Calculated properties

intermetallic ZrRhPdCu (Pmmm) | PBEsol | lattice parameter a 3.662 Å | b lattice parameter 3.906 Å | c lattice constant 4.131 Å | crystal density 10.23 g/cm^3 | average nearest-neighbor distance 2.677 Å
A15 vanadium-gallium | r²SCAN | lattice parameter a 4.754 Å | crystal density 6.881 g/cm^3 | average nearest-neighbor distance 2.447 Å | shortest bond length from V to its first coordination sphere 2.377 Å | longest V–neighbour distance in the first coordination sphere 2.911 Å [experimental value: a = 4.817 Å (A15), density = 6.64 g/cm³ (x-ray lattice parameters)]
vanadium bismuth oxide VBiO5 (C2/c), -0.75% equibiaxial strain in (001) | r²SCAN | lattice parameter a 7.194 Å | b lattice parameter 8.850 Å | c lattice constant 7.467 Å | crystal density 5.195 g/cm^3 | average nearest-neighbor distance 1.803 Å | shortest bond length from Bi to its first coordination sphere 2.045 Å
SnGeSiO6 (P312), -1.5% biaxial strain in the (0001) plane | r²SCAN | lattice parameter a 4.691 Å | c lattice constant 4.451 Å | crystal density 6.176 g/cm^3 | average nearest-neighbor distance 1.815 Å | shortest bond length from Sn to its first coordination sphere 2.074 Å | longest Sn–neighbour distance in the first coordination sphere 2.074 Å
iridium palladium germanide IrPdGe (P-62m) | r²SCAN | lattice parameter a 6.412 Å | c lattice constant 3.807 Å | crystal density 13.65 g/cm^3 | average nearest-neighbor distance 2.484 Å
cadmium antimonide CdSb2 (I4_122) | r²SCAN | lattice parameter a 8.716 Å | c lattice constant 5.074 Å | crystal density 6.133 g/cm^3 | average nearest-neighbor distance 2.862 Å | shortest bond length from Cd to its first coordination sphere 2.919 Å | longest Cd–neighbour distance in the first coordination sphere 2.919 Å
potassium cadmium zirconium oxide K2CdZrO4 (I-4) | r²SCAN | lattice parameter a 6.012 Å | c lattice constant 8.227 Å | crystal density 3.862 g/cm^3 | average nearest-neighbor distance 2.186 Å
beta-bismuth tetratitanate, uniaxially strained by +0.5% along [010] | HSE06 | lattice parameter a 14.69 Å | b lattice parameter 3.779 Å | c lattice constant 10.14 Å | crystal density 6.319 g/cm^3 | average nearest-neighbor distance 1.935 Å | shortest bond length from Ti to its first coordination sphere 1.782 Å [experimental value: unstrained Bi2Ti4O11 (C2/c): density = 6.1 g/cm³ (single crystal, pycnometric)]
BiGaO3 (Cm), at 9 GPa | r²SCAN | lattice parameter a 5.161 Å | b lattice parameter 5.154 Å | c lattice constant 4.493 Å | crystal density 9.081 g/cm^3 | average nearest-neighbor distance 1.938 Å | shortest bond length from O to its first coordination sphere 1.810 Å
scandium indium aluminum nitride Sc4InAl2N7 (R3m) | r²SCAN | lattice parameter a 3.123 Å | c lattice constant 53.07 Å | crystal density 4.964 g/cm^3 | average nearest-neighbor distance 2.181 Å
Pb2SnS2Te (P-3m1), at 4 gigapascals | r²SCAN | lattice parameter a 4.227 Å | c lattice constant 10.31 Å | crystal density 7.548 g/cm^3 | average nearest-neighbor distance 2.943 Å | shortest bond length from Sn to its first coordination sphere 2.878 Å | longest Sn–neighbour distance in the first coordination sphere 2.878 Å
SiGe (R3), at 5 gigapascals | r²SCAN | lattice parameter a 9.425 Å | c lattice constant 5.773 Å | crystal density 4.519 g/cm^3 | average nearest-neighbor distance 2.353 Å | shortest bond length from Ge to its first coordination sphere 2.351 Å | longest Ge–neighbour distance in the first coordination sphere 2.436 Å